Computed values

When α-ZrNCl (Pmmn) is calculated with HSE06, the valence-band Nv*K* at the HSE06 level is 3.3, the smallest principal hole effective mass (HSE06) is 0.37 m_0, the min[E_VB1(k) − E_VB2(k)] for the top two valence bands near the VBM (HSE06) is 1.00 eV, the assured hole Fermi surface complexity factor (HSE06) is 2.8 and the assured HSE06 hole DOS effective mass is 1.39 m_0.
We ran HSE06 on Be2Si2C3 (I-4m2) and found that its valence-band Nv*K* at the HSE06 level is 11.6, its smallest principal hole effective mass (HSE06) is 0.47 m_0, its HSE06 hole effective mass along the heaviest direction is 0.65 m_0, its min[E_VB1(k) − E_VB2(k)] for the top two valence bands near the VBM (HSE06) is 0.00 eV, its assured hole Fermi surface complexity factor (HSE06) is 9.3 and its assured HSE06 hole DOS effective mass is 2.19 m_0.